Calculated properties

Calculations on the Ag_Nb defect in Heusler NbCo2Al [Fm-3m, No. 225] (1 in 8) with PBEsol yield an electronic density of states near the Fermi level (within about 0.4 eV) of 0.617 states/eV per atom, a spin polarization near EF of 15.22 %, a total spin moment per cell of 11.85 μB and a maximum atom-resolved spin moment of 0.821 μB.
With r2SCAN, we obtain for a neutral Sb vacancy in Pd2AuSnSb [P3m1] (30-atom cell) an electronic density of states near the Fermi level (within about 0.4 eV) of 0.349 states/eV per atom.